Computed values

Formula & Space group & Method & Remark & Result & measured \\
\hline
Al$_{4}$Sb$_{2}$O$_{9}$ & P$\bar{3}$, trigonal & r²SCAN & - & volume 12.7 Å³/atom & - \\
NOClF4 & I4cm & r²SCAN+D4 & - & computed least direct gap 2.33 eV & - \\
Mg$_{3}$In & I4/mmm, tetragonal & a learned potential, on slabs that it relaxed and DFT didn't & - & mean surface energy of the equilibrium shape, from slabs that a learned potential relaxed and DFT didn't 0.67 J/m²; share of the equilibrium shape on its main form of face, from slabs that a learned potential relaxed and DFT didn't 83 %; flatness of the equilibrium shape, from slabs that a learned potential relaxed and DFT didn't 1.03; elongation of the equilibrium shape, from slabs that a learned potential relaxed and DFT didn't 1; sphericity of the equilibrium shape, from slabs that a learned potential relaxed and DFT didn't 0.90 & - \\
CsCuMoS$_{4}$ & I$\bar{4}$, tetragonal & r²SCAN+rVV10 & - & computed least direct gap 1.82 eV & - \\
BaAl$_{2}$Te$_{4}$ & I422, tetragonal & G0W0@r²SCAN (with r²SCAN's spin-orbit coupling added) & - & computed least direct gap by G0W0 with spin-orbit coupling 3.02 eV; computed excess of the least direct gap over the band gap by G0W0 with spin-orbit coupling 0.40 eV & - \\
LiZnAs & P4/nmm & r²SCAN & - & electronic permittivity by r2SCAN 10.20 & - \\
K$_{2}$BeTiO$_{4}$ & P2$_{1}$, monoclinic & r²SCAN & - & volume 14.0 Å³/atom & - \\
ZnHfS$_{3}$ & Cmc2$_{1}$, orthorhombic & r²SCAN+rVV10 & - & hole mass in the heaviest direction 1.58 mₑ; holes' distance to the next band at their edge 0.05 eV; electrons' least distance to the next band, among the states near their edge 0.15 eV; holes' least distance to the next band, among the states near their edge 0.00 eV; mean hole mass within the layers 1.54 mₑ & - \\
PtAuSn2 & P-3m1 & r²SCAN & - & phonon-limited resistivity at 300 K along the best direction 16.84 μΩ cm; ratio of the highest to the lowest resistivity by direction 1.77; phonon-limited resistivity at 77 K by Ziman's formula in r2SCAN 4.41 μΩ cm; rise of the phonon-limited resistivity with temperature at 300 K in r2SCAN 0.34 % per K; Drude lifetime of the electrons at 300 K in r2SCAN 6.0 fs; plasma energy in r2SCAN 6.44 eV & - \\
Na11Te4F3 & Imm2 & r²SCAN & - & density 3.09 g/cm³; energy above competing phases 102 meV/atom; cohesive energy 2.94 eV/atom & - \\
Ga$_{2}$CrS$_{4}$ & C2/m, monoclinic & HSE & - & computed band gap 0.88 eV & - \\
KCu2NbSe4 & Ama2 & r²SCAN+rVV10 & - & density 4.72 g/cm³; energy above competing phases -3 meV/atom; cohesive energy 4.18 eV/atom & - \\
Ba$_{4}$(O$_{2}$)Br$_{6}$ & Cmc2$_{1}$, orthorhombic & r²SCAN+rVV10 & - & volume 32.2 Å³/atom & - \\
Zn$_{2}$MoO$_{4}$F$_{2}$ & C2, monoclinic & HSE & - & computed band gap 4.28 eV & - \\
Ba$_{3}$H$_{2}$I$_{4}$ & P2$_{1}$/m, monoclinic & r²SCAN+rVV10 & - & formation energy -1.59 eV/atom & - \\
LaNi$_{2}$ & I4$_{1}$/amd, tetragonal & PBEsol, harmonic & - & lowest optical phonon at Γ (negative if imaginary) by PBEsol 75 cm⁻¹; highest phonon at Γ without the LO shift by PBEsol 258 cm⁻¹; lowest phonon among the waves that double the cell (negative if imaginary) by PBEsol 38 cm⁻¹; most imaginary phonon (negative, or 0 if there is none) by PBEsol 0 cm⁻¹; top of the phonon spectrum by PBEsol 258 cm⁻¹; mean phonon frequency by PBEsol 130 cm⁻¹ & - \\
Na$_{6}$O$_{2}$(O$_{2}$) & C2/m, monoclinic & r²SCAN+rVV10 & - & computed least direct gap 2.62 eV & - \\
Ca3Mg2Au2P4 & P-3m1 & r²SCAN+rVV10 & - & width of the hyperbolic range of photon energy 0.00 eV; chroma C* 8; lightness L* 69; redness a* -8; yellowness b* 2; share of sunlight that a flat surface absorbs 67 % & - \\
SrZrV$_{2}$O$_{8}$ & I$\bar{4}$, tetragonal & r²SCAN & - & volume 11.8 Å³/atom & - \\
Lu$_{2}$ScSe$_{4}$ & Cmmm, orthorhombic & r²SCAN+rVV10 & - & least plasma energy over polarisations 3.18 eV; share of sunlight that a flat surface absorbs 67 %; plasmonic quality −ε1/ε2 at 633 nm 0.00; reflectance at 633 nm 15 %; transmittance of daylight through a film 200 nm thick 26 %; contrast of the reflectance between polarisations at 633 nm 5 points & - \\
RbAlSi2O6 & P21 & r²SCAN & - & formation energy -2.99 eV/atom & - \\
Cs$_{2}$InTe$_{2}$Se$_{2}$ & P$\bar{4}$m2, tetragonal & r²SCAN+rVV10 & - & volume 36.5 Å³/atom & - \\
Cs2TiF6 & Fm-3m & r²SCAN+rVV10 & - & magnetic moment 0.00 μB/atom & - \\
silver zinc phosphate & I$\bar{4}$, tetragonal & r²SCAN & without LO-TO splitting & highest zone-center phonon 1004 cm-1 & - \\
barium hydride iodide & P4/nmm, tetragonal & r²SCAN+rVV10 & - & density 5.16 g/cm³; energy above competing phases -51 meV/atom; cohesive energy 3.47 eV/atom & density = 4.8 g/cm³ (PbClF type, 298 K) \\
AlTeBr$_{3}$Cl$_{4}$ & R3m, rhombohedral & r²SCAN+D4 & - & computed band gap 2.87 eV & - \\
barium sulfide & P6$_{3}$/mmc, hexagonal & r²SCAN, averaged at 300 K & - & mean hole mass 0.91 mₑ & - \\
F₈Hg₃MoO₂Ti & P1̄, triclinic & r²SCAN with independent particles and HSE06's gap, at long wavelengths & - & long-wave birefringence by independent particles 0.450; long-wave refractive index by independent particles 2.01 & - \\
TbAgS$_{2}$ & P$\bar{4}$2$_{1}$m, tetragonal & HSE & 4f levels left out & computed band gap 2.19 eV & - \\
ThAu$_{2}$Zn$_{2}$ & I4/mmm, tetragonal & GGA-PBEsol & - & formation energy -0.46 eV/atom & - \\
BaGe$_{4}$ & I4/mmm, tetragonal & r²SCAN & - & share of sunlight that a flat surface absorbs 35 %; plasmonic quality −ε1/ε2 at 633 nm 0.21; reflectance at 633 nm 56 %; transmittance of daylight through a film 10 nm thick 26 %; contrast of the reflectance between polarisations at 633 nm 25 points; ratio of the second-greatest to the greatest of the three principal plasma energies 1 & - \\
rocksalt indium monoselenide & Fm$\bar{3}$m, cubic & r²SCAN & - & volume 25.2 Å³/atom & - \\